DFT results

crystal, space group, method, result
ZnCuPtMg, "F-43m, cubic", r2SCAN meta-GGA, mean Bader charge (Mg) 1.61 e; mean Bader charge (Pt) -1.69 e; mean Bader charge (Cu) -0.25 e; mean Bader charge (Zn) 0.33 e
ZnCu3Ca2As4, "P-4m2, tetragonal", r2SCAN meta-GGA, mean Bader charge (Ca) 1.45 e; mean Bader charge (Cu) 0.04 e; mean Bader charge (Zn) 0.48 e; mean Bader charge (As) -0.87 e
SnAuSe2, "R-3m, rhombohedral", r2SCAN+rVV10, mean Bader charge (Au) 0.04 e; mean Bader charge (Sn) 1.13 e; mean Bader charge (Se) -0.59 e
Ta2CrMn8Al, Cm, r2SCAN meta-GGA, mean Bader charge (Ta) 0.60 e; mean Bader charge (Cr) 0.42 e; mean Bader charge (Mn) -0.30 e; mean Bader charge (Al) 0.76 e